First-principles data

Q: What does r²SCAN give for a (0001) slab of La$_2$O$_2$(CN$_2$) (lanthanum dioxymonocyanamide) [P$\bar{3}$m1] (top layer O, then La, from the bulk band edges)?
A: The ionization energy is 5.5 eV.

Task: estimate the HSE result for a N–vacancy defect pair ($\mathrm{N_{O}}$–$\mathrm{V_{Zn}}$) in ZnO (zinc oxide) (remark: N_O–v_Zn can rearrange into a lower defect; shallow levels aren't counted).
Answer: q$_{min}$ (most negative stable charge) -2 e

Task: estimate the r²SCAN result for a (0001) slab of Sn$_6$Mn$_6$Tb [P6/mmm] (top layer half a plane of Sn, then Sn).
Answer: directionally averaged tensile surface stress 1.6 N/m

Task: estimate the r²SCAN result for the (100) surface of MgRh3Al2 [P4/mmm] (ending in half a plane of MgAl2 over 3 Rh).
Answer: work function 3.7 eV

Task: estimate the r2SCAN with HSE06 band edges result for interstitial H in Sr7Zr(BO3)6 [R-3] (in the growth that favours it most).
Answer: formation energy at the VBM for charge state +1 -1.59 eV and formation energy at the VBM for charge state -1 5.44 eV

Q: What does r²SCAN give for a (101) slab of BiBaO$_2$Cl [Cmcm] (top layer O, then BaBiCl, from the bulk band edges)?
A: The ionization energy is 5.1 eV.

Task: estimate the r2SCAN with HSE06 band edges result for Al on the Zn site in Zn$_2$Te$_3$O$_8$ [C2/c] (under the most favorable growth conditions for the defect) (remark: further charges may be stable).
Answer: formation energy at the VBM for charge state +1 -1.99 eV

Q: What does r2SCAN with HSE06 band edges give for interstitial O in CaAg2O4 [I41/a] (in equilibrium with the phases into which the crystal would decompose)?
A: The formation energy ΔE$_f$ with the Fermi level at the center of the bandgap is 1.98 eV.

Task: estimate the r²SCAN result for a dilute Zr solute in L12 TiAl3 [Pm-3m] (remark: it replaces Ti).
Answer: solution energy at the solubility limit 0.21 eV and volume change of the host lattice 6.7 Å³ per solute atom

Q: What does r²SCAN give for Ge on C's site next to interstitial H in C [Fd-3m] (remark: Ge_C–H_i(0) is lower with its parts further apart)?
A: The E(+/0) - E$_{VBM}$ is 1.64 eV and the E(0/-) - E$_{VBM}$ is 3.33 eV.

Task: estimate the r2SCAN with HSE06 band edges result for Dy on the La site in ZnLa$_2$BaS$_5$ [I4/mcm] (under the most favorable growth conditions for the defect).
Answer: formation energy at the VBM for charge state +1 0.38 eV and formation energy at the VBM for charge state 0 0.51 eV

Task: estimate the r2SCAN+rVV10 with HSE06 band edges result for interstitial O in BaBi2O4 [C2/m] (remark: further charges may be stable).
Answer: 300 K emission peak width (FWHM) for capture of a VBM hole by the -1 charge state 0.58 eV